Calculations on a thin film exposing the (110) face of BiCuCa (roughly 9 Å in thickness, outermost Ca sites occupied by Ba) with DFT-PBEsol yield a work function of 2.19 eV.

With DFT-PBEsol, we obtain for AuRuNb6 (Pm-3) a density of states within about 0.4 eV of the Fermi level of 0.820 states/eV per atom.

With DFT-HSE06, we obtain for La2PdAs2 (P63/mmc) a density of states within about 0.4 eV of the Fermi level of 0.150 states/eV per atom.

With Stillinger-Weber (force field), we obtain for Zn2HgSSe2 (I-4m2) a volume of 23.5 Å³/atom.

With DFT-r2SCAN, we obtain for Co2Rh2Ru (P3m1) a density of states within about 0.4 eV of the Fermi level of 1.125 states/eV per atom, a spin polarisation near the Fermi level of -14.02 % and a largest spin moment on one atom of 2.056 μB.

With DFT-PBEsol, we obtain for Ga5Cd3Mg (Fmm2) a bulk modulus of 57 GPa.

With r²SCAN-L, we obtain for the (110) facet of ZnPd3Mg2 (P4/mmm) (d_slab = 8.4 Å) a work function of 4.07 eV.

With DFT-HSE06, we obtain for Ni substituting for Ge in MgLa2GeO6 (R-3) (1 in 4) a computed gap between filled and empty levels of 3.509 eV.

Calculations on MnAlB (C2/m) with DFT-PBEsol yield a density of states within about 0.2 eV of the Fermi level of 0.228 states/eV per atom, a shear modulus (Hill average) of 134.2 GPa, a Young's modulus (Hill average) of 328.0 GPa, a Poisson's ratio (Hill average) of 0.222, a longitudinal speed of sound in a polycrystal of 8.648 km/s and a transverse speed of sound in a polycrystal of 5.170 km/s.

With DFT-PBEsol, we obtain for the (100) facet of InTi3N (C2/m) (d_slab = 13.3 Å) a computed band gap of 0.00 eV.

Calculations on substitutional Zn on the In site (ZnIn) in InSc4C2S (P-6m2) (1 out of 4) with DFT-r2SCAN yield a lattice constant a of 3.395 Å, a lattice constant c of 13.55 Å, a mean distance from the doped site to its 12 nearest neighbours of 3.315 Å and a change in volume per atom of -0.777 %.

Calculations on the (11-20) surface of YPd2ZnGa2 (P-3m1) (8.5 Å film) with r²SCAN+SOC (remark: doubtful: it includes the strain energy of another functional's geometry) yield a surface energy of 1.34 J/m2.

Calculations on CoMn2Fe6 (R-3) with DFT-HSE06 yield a magnetic moment of 3.11 μB/atom.

Calculations on InMoCr4V6 (Immm) with SevenNet-l3i5 (machine-learned potential) yield a volume of 13.8 Å³/atom.

Calculations on a (110) film of NbNi2Sn (about 11 Å thick, with Pb for the outermost Sn) with DFT-r2SCAN yield a work function of 4.37 eV.

With DFT-r2SCAN, we obtain for NbSiSb (P4/nmm) a density of states within about 0.2 eV of the Fermi level of 0.157 states/eV per atom.